First-principles data

At the r2SCAN level, LaIn2 (space group Imma, No. 74) shows an electrons per atom (filled shells, La 5d) of 2.2, a band centre from the Fermi level (filled shells, La 5d) of -1.70 eV, an electrons per atom (filled shells, La 4f) of 0.1, a band centre from the Fermi level (filled shells, La 4f) of -1.29 eV, an electrons per atom (filled shells, In 5s) of 1.1 and a band centre from the Fermi level (filled shells, In 5s) of -5.77 eV.
According to r2SCAN, AcCoIO6 (space group P312, No. 149) has an electrons per atom (filled shells, I 5p) of 1.4, a band centre from the valence band top (filled shells, I 5p) of -7.85 eV, an electrons per atom (filled shells, O 2p) of 4.8 and a band centre from the valence band top (filled shells, O 2p) of -4.17 eV.
At the r2SCAN+rVV10 level, Si(NH3)2F4·2NH3 (space group Cmce, No. 64) shows an electrons per atom (filled shells, F 2p) of 5.7 and a band centre from the valence band top (filled shells, F 2p) of -3.55 eV.
According to r2SCAN+rVV10, C12H15N3O4 (space group P1) has an electrons per atom (filled shells, C 2p) of 2.6, a band centre from the valence band top (filled shells, C 2p) of -5.40 eV, an electrons per atom (filled shells, H 1s) of 0.6, a band centre from the valence band top (filled shells, H 1s) of -5.86 eV, an electrons per atom (filled shells, O 2p) of 4.6 and a band centre from the valence band top (filled shells, O 2p) of -3.80 eV.
At the r2SCAN level, AsP3O9 (space group Cc, No. 9) shows an electrons per atom (filled shells, O 2p) of 4.9 and a band centre from the valence band top (filled shells, O 2p) of -3.76 eV.
According to r2SCAN+rVV10, Na3Sr3Sb2As (space group P-62m) has an electrons per atom (filled shells, Sb 5s) of 1.8, a band centre from the valence band top (filled shells, Sb 5s) of -8.01 eV, an electrons per atom (filled shells, Sb 5p) of 4.9, a band centre from the valence band top (filled shells, Sb 5p) of -1.10 eV, an electrons per atom (filled shells, As 4s) of 1.8 and a band centre from the valence band top (filled shells, As 4s) of -9.29 eV.
At the r2SCAN level, BaCa2LaCo (space group P4/mmm, No. 123) shows an electrons per atom (filled shells, Ba 5p) of 6.0, a band centre from the Fermi level (filled shells, Ba 5p) of -14.46 eV, an electrons per atom (filled shells, La 5d) of 2.8, a band centre from the Fermi level (filled shells, La 5d) of -1.12 eV, an electrons per atom (filled shells, La 4f) of 0.2 and a band centre from the Fermi level (filled shells, La 4f) of -0.88 eV.
According to r2SCAN, K3CdF6 (space group P21/c) has an electrons per atom (filled shells, K 3p) of 6.0, a band centre from the Fermi level (filled shells, K 3p) of -10.11 eV, an electrons per atom (filled shells, Cd 4d) of 9.7, a band centre from the Fermi level (filled shells, Cd 4d) of -5.69 eV, an electrons per atom (filled shells, F 2p) of 5.7 and a band centre from the Fermi level (filled shells, F 2p) of -1.57 eV.
According to r2SCAN, Mg2GaAl9 (space group P4/mmm) has an electrons per atom (filled shells, Ga 4s) of 1.2, a band centre from the Fermi level (filled shells, Ga 4s) of -5.65 eV, an electrons per atom (filled shells, Ga 4p) of 2.1, a band centre from the Fermi level (filled shells, Ga 4p) of -4.52 eV, an electrons per atom (filled shells, Al 3p) of 2.2 and a band centre from the Fermi level (filled shells, Al 3p) of -4.05 eV.
According to r2SCAN, InSn (space group Cmmm) has an electrons per atom (filled shells, In 5s) of 1.4, a band centre from the Fermi level (filled shells, In 5s) of -4.55 eV, an electrons per atom (filled shells, In 5p) of 1.7, a band centre from the Fermi level (filled shells, In 5p) of -4.08 eV, an electrons per atom (filled shells, Sn 5s) of 1.6 and a band centre from the Fermi level (filled shells, Sn 5s) of -6.55 eV.
At the r2SCAN level, Co13Rh3 (space group P-6m2, No. 187) shows an electrons per atom (filled shells, Co 3d) of 7.7, a band centre from the Fermi level (filled shells, Co 3d) of -2.84 eV, an electrons per atom (filled shells, Rh 4d) of 8.4 and a band centre from the Fermi level (filled shells, Rh 4d) of -3.22 eV.
At the r2SCAN level, Na2Yb(CO3)2F (space group C2/c, No. 15) shows an electrons per atom (filled shells, Yb 5d) of 1.1, a band centre from the valence band top (filled shells, Yb 5d) of -4.33 eV, an electrons per atom (filled shells, Yb 4f) of 13.1, a band centre from the valence band top (filled shells, Yb 4f) of -1.49 eV, an electrons per atom (filled shells, C 2p) of 1.4 and a band centre from the valence band top (filled shells, C 2p) of -5.99 eV.
At the r2SCAN+rVV10 level, C10H8Br2CdN2 (space group C2/c) shows an electrons per atom (filled shells, C 2p) of 2.8, a band centre from the valence band top (filled shells, C 2p) of -4.88 eV, an electrons per atom (filled shells, Br 4p) of 5.7 and a band centre from the valence band top (filled shells, Br 4p) of -0.84 eV.
At the r2SCAN level, Sc3MgPt2 (space group Pmc21, No. 26) shows an electrons per atom (filled shells, Sc 3d) of 1.9, a band centre from the Fermi level (filled shells, Sc 3d) of -2.04 eV, an electrons per atom (filled shells, Pt 5d) of 9.0 and a band centre from the Fermi level (filled shells, Pt 5d) of -3.69 eV.
At the r2SCAN level, Pt7Ge2B2 (space group Cmmm, No. 65) shows an electrons per atom (filled shells, Pt 5d) of 8.9, a band centre from the Fermi level (filled shells, Pt 5d) of -3.85 eV, an electrons per atom (filled shells, Ge 4s) of 1.5, a band centre from the Fermi level (filled shells, Ge 4s) of -9.42 eV, an electrons per atom (filled shells, Ge 4p) of 2.7 and a band centre from the Fermi level (filled shells, Ge 4p) of -4.79 eV.
According to r2SCAN, Ca2GaSn (space group Amm2, No. 38) has an electrons per atom (filled shells, Ga 4s) of 1.5, a band centre from the Fermi level (filled shells, Ga 4s) of -5.81 eV, an electrons per atom (filled shells, Ga 4p) of 2.9, a band centre from the Fermi level (filled shells, Ga 4p) of -1.65 eV, an electrons per atom (filled shells, Sn 5s) of 1.5 and a band centre from the Fermi level (filled shells, Sn 5s) of -7.15 eV.
According to r2SCAN, Pt9In2Ga (space group P4/mmm) has an electrons per atom (filled shells, Pt 5d) of 9.0, a band centre from the Fermi level (filled shells, Pt 5d) of -3.22 eV, an electrons per atom (filled shells, In 5s) of 1.2, a band centre from the Fermi level (filled shells, In 5s) of -6.35 eV, an electrons per atom (filled shells, In 5p) of 2.0 and a band centre from the Fermi level (filled shells, In 5p) of -4.73 eV.
At the r2SCAN+rVV10 level, C14H21NO2S (space group P1) shows an electrons per atom (filled shells, N 2p) of 3.9, a band centre from the valence band top (filled shells, N 2p) of -4.39 eV, an electrons per atom (filled shells, S 3p) of 1.5 and a band centre from the valence band top (filled shells, S 3p) of -6.90 eV.
At the r2SCAN level, HfNb3B4 (space group Pmm2, No. 25) shows an electrons per atom (filled shells, Hf 5d) of 3.0, a band centre from the Fermi level (filled shells, Hf 5d) of -2.53 eV, an electrons per atom (filled shells, Nb 4d) of 4.1, a band centre from the Fermi level (filled shells, Nb 4d) of -2.61 eV, an electrons per atom (filled shells, B 2p) of 2.5 and a band centre from the Fermi level (filled shells, B 2p) of -3.83 eV.
According to r2SCAN, Ca10Al3Ti4Ta3Si10O50 (space group P-1, No. 2) has an electrons per atom (filled shells, Si 3p) of 0.9, a band centre from the valence band top (filled shells, Si 3p) of -4.13 eV, an electrons per atom (filled shells, O 2p) of 5.1 and a band centre from the valence band top (filled shells, O 2p) of -2.38 eV.
According to r2SCAN+rVV10, C8H11ClCoN3O5P (space group C2/m) has an electrons per atom (filled shells, Co 3d) of 7.2, a band centre from the valence band top (filled shells, Co 3d) of -1.94 eV, an electrons per atom (filled shells, C 2p) of 2.6, a band centre from the valence band top (filled shells, C 2p) of -5.88 eV, an electrons per atom (filled shells, P 3p) of 1.3 and a band centre from the valence band top (filled shells, P 3p) of -6.68 eV.
According to r2SCAN, CaLaNi6Pd2B2 (space group P6/mmm, No. 191) has an electrons per atom (filled shells, La 5d) of 2.3, a band centre from the Fermi level (filled shells, La 5d) of -2.72 eV, an electrons per atom (filled shells, La 4f) of 0.2, a band centre from the Fermi level (filled shells, La 4f) of -2.08 eV, an electrons per atom (filled shells, Ni 3d) of 8.9 and a band centre from the Fermi level (filled shells, Ni 3d) of -1.99 eV.
According to r2SCAN, lead perrhenate (PbRe2O8) (space group P31m, No. 157) has an electrons per atom (filled shells, Pb 6s) of 1.9, a band centre from the valence band top (filled shells, Pb 6s) of -4.51 eV, an electrons per atom (filled shells, Pb 6p) of 0.7, a band centre from the valence band top (filled shells, Pb 6p) of -3.68 eV, an electrons per atom (filled shells, Re 5d) of 3.9 and a band centre from the valence band top (filled shells, Re 5d) of -4.39 eV.
At the r2SCAN level, RbNaSiF6 (space group P312, No. 149) shows an electrons per atom (filled shells, Rb 4p) of 6.0, a band centre from the valence band top (filled shells, Rb 4p) of -6.40 eV, an electrons per atom (filled shells, Si 3p) of 0.6, a band centre from the valence band top (filled shells, Si 3p) of -3.70 eV, an electrons per atom (filled shells, F 2p) of 5.7 and a band centre from the valence band top (filled shells, F 2p) of -1.62 eV.
According to r2SCAN+rVV10, (NH4)2ReCl6 (space group Fm-3m, No. 225) has an electrons per atom (filled shells, Cl 3p) of 5.5 and a band centre from the valence band top (filled shells, Cl 3p) of -2.90 eV.
According to r2SCAN, ScAuSn (space group P63mc, No. 186) has an electrons per atom (filled shells, Sn 5p) of 3.3 and a band centre from the Fermi level (filled shells, Sn 5p) of -3.51 eV.
At the r2SCAN level, YFePdGe2 (space group I-4m2, No. 119) shows an electrons per atom (filled shells, Y 4d) of 2.1, a band centre from the Fermi level (filled shells, Y 4d) of -2.66 eV, an electrons per atom (filled shells, Fe 3d) of 6.7, a band centre from the Fermi level (filled shells, Fe 3d) of -2.79 eV, an electrons per atom (filled shells, Pd 4d) of 9.3 and a band centre from the Fermi level (filled shells, Pd 4d) of -3.85 eV.
According to r2SCAN+rVV10, NiAu2(CN)8·8H2O (space group P-1) has an electrons per atom (filled shells, Ni 3d) of 8.2, a band centre from the valence band top (filled shells, Ni 3d) of -1.17 eV, an electrons per atom (filled shells, Au 5d) of 9.0, a band centre from the valence band top (filled shells, Au 5d) of -5.79 eV, an electrons per atom (filled shells, C 2p) of 2.6 and a band centre from the valence band top (filled shells, C 2p) of -4.18 eV.
At the r2SCAN+rVV10 level, Bi6SnSe10 (space group R-3m, No. 166) shows an electrons per atom (filled shells, Bi 6s) of 2.0, a band centre from the valence band top (filled shells, Bi 6s) of -10.55 eV, an electrons per atom (filled shells, Bi 6p) of 2.3, an electrons per atom (filled shells, Sn 5s) of 1.9, a band centre from the valence band top (filled shells, Sn 5s) of -5.58 eV and an electrons per atom (filled shells, Sn 5p) of 1.7.
According to r2SCAN+rVV10, LaY4Bi5 (space group Immm) has an electrons per atom (filled shells, Bi 6p) of 3.9 and a band centre from the Fermi level (filled shells, Bi 6p) of -2.19 eV.
According to r2SCAN, FeNi2InN (space group P4/mmm, No. 123) has an electrons per atom (filled shells, In 5p) of 2.4, a band centre from the Fermi level (filled shells, In 5p) of -4.01 eV, an electrons per atom (filled shells, N 2p) of 4.3 and a band centre from the Fermi level (filled shells, N 2p) of -6.55 eV.
At the r2SCAN level, Y3Ga4Ge2 (space group P-62m, No. 189) shows an electrons per atom (filled shells, Y 4d) of 2.2, a band centre from the Fermi level (filled shells, Y 4d) of -2.63 eV, an electrons per atom (filled shells, Ga 4s) of 1.1, a band centre from the Fermi level (filled shells, Ga 4s) of -6.64 eV, an electrons per atom (filled shells, Ga 4p) of 2.0 and a band centre from the Fermi level (filled shells, Ga 4p) of -3.74 eV.